Calculated properties

Q: What does ωB97M-V/SMD//B3LYP-D4 with no outer waters give for [NiCl(H2O)5]⁺ dissolved in water (octahedral coordination, spin triplet)?
A: The Wiberg bond index (WBI) between Ni and Cl is 0.28, the WBI_min(Ni–OH2) is 0.14 and the max. WBI(Ni–OH2) is 0.16.